## Ge (Fd-3m) doped with 1.56 at.% substitutional Bi (6.8×10²⁰ cm⁻³), neutral dopants in a periodic supercell, undoped r2SCAN lattice parameters, without SOC, CBM taken at L
TASK on r²SCAN geometries results
remark: the same calculation in HSE06 missed its lab check; the band edge that is followed isn't the host's outermost in this method
calculated ΔE$_g$ (undoped host, same electron density, jellium background): -0.012 eV